DFT results

According to PET-OMat-S (machine-learned potential), orthorhombic NiZnAs [Pmn2_1] has a Voigt–Reuss–Hill shear modulus of 42.51 GPa, an aggregate Young's modulus Y (VRH) of 111.4 GPa, a total energy with respect to the F-43m structure of 66.14 meV/atom, a ν_VRH of 0.310, a longitudinal sound speed in the polycrystalline material of 4.585 km/s and a S-wave velocity of the polycrystalline material of 2.404 km/s.
At the LDA level, monoclinic GeBiSbTe4 [Cm] shows a theoretical lowest direct bandgap of 0.339 eV. In experiments on GeBiSbTe4 (trigonal, R-3m), the band gap is 0.2 eV.
At the PET-OMat-S (machine-learned potential) level, cubic Ru2CoSn [F-43m] shows an elastic stiffness constant C11 of 170.1 GPa, an elastic stiffness constant C12 of 184.2 GPa and an elastic stiffness constant C44 of 90.85 GPa.
At the r2SCAN level, tetragonal MnFe2Ga [P4/mmm] (remark: doubtful) shows a volume per atom of 12.6 Å³ per atom.